crystal, symmetry, case, method, remark, classical capture barrier from the configuration-coordinate curves (hole capture at charge +1) [eV], Marcus capture barrier (hole capture at charge +1) [eV]
monoclinic HfO2, P21/c, "As on O's site, on the O site with 3 Hf neighbours at a mean 2.08 Å, net spin 1 μB at charge +2 and 0 μB at charge +1, in a metastable form at charge +1", r2SCAN, "it has rearranged away from the named sites; one charge is never the lowest (negative U); the host also self-traps holes; such barriers missed their lab check, and real ones can be far lower", 0.43, 0.37